DFT results

N<sub>2</sub>H<sub>4</sub> adsorbed on the Ir(100) surface; rev-vdW-DF2; minimum adsorbate–surface N–Ir distance 2.15 Å; internal N-H bond length of the adsorbate 1.03 Å; nitrogen–nitrogen bond length in the adsorbate 1.46 Å